HSE06 gives WMo3N4 in P3m1 an electronic DOS in a window of about ±0.2 eV centered on the Fermi energy of 0.458 states/eV per atom, a Hill-averaged shear modulus G_H of 62.95 GPa, a modulus of elasticity (Hill average) of 176.4 GPa, a C11 of 336.3 GPa, a C12 of 216.5 GPa and a C13 of 268.1 GPa.
r²SCAN predicts that Mg2NbPd3 in P4/mmm (-1% biaxial strain in the (100) plane) has an electronic DOS in a window of about ±0.2 eV centered on the Fermi energy of 0.375 states/eV per atom, an E_strained − E_unstrained of 2.443 meV atom⁻¹ and an average in-plane stress (σ_xx + σ_yy)/2 (tensile > 0) of -2.586 GPa.
M06-SX predicts that cubic MgScPtAu in F-43m has an electronic DOS in a window of about ±0.2 eV centered on the Fermi energy of 0.377 states/eV per atom and an average v_F of 9.956 10⁵ m/s.
LDA gives monoclinic VW2CN2 in C2 (at a pressure of 5 GPa) an electronic DOS in a window of about ±0.2 eV centered on the Fermi energy of 0.344 states/eV per atom.
PBEsol+SOC gives tetragonal ZrIn2Zn in I4/mmm an electronic DOS in a window of about ±0.2 eV centered on the Fermi energy of 0.709 states/eV per atom and an average v_F of 4.626 10⁵ m/s.
TPSS predicts that orthorhombic TaPt2 in Immm (sheared by +2.4% between the [100] and [010] axes) has an electronic DOS in a window of about ±0.2 eV centered on the Fermi energy of 0.522 states/eV per atom and an average v_F of 6.069 10⁵ m/s.
PBEsol predicts that tetragonal Mn4Fe in I4/m (at a pressure of 6 GPa) has an electronic DOS in a window of about ±0.2 eV centered on the Fermi energy of 1.425 states/eV per atom, a spin polarization near the Fermi level of 37.35 % and a largest single-site spin moment (m_max) of 2.069 μ_B.
HSE12s gives rhombohedral Ca2Mg3Pd in R-3m (remark: doubtful) an electronic DOS in a window of about ±0.2 eV centered on the Fermi energy of 0.391 states/eV per atom.